Simulation summary

- Ge2C (space group I41/amd), (110) surface, 14.7 Å film: HSE06 hybrid DFT theoretical energy gap 0.00 eV
- CNNbTi (space group C2/m, no. 12), (001)-oriented surface, 15.5 Å slab: HSE06 hybrid DFT theoretical energy gap 0.00 eV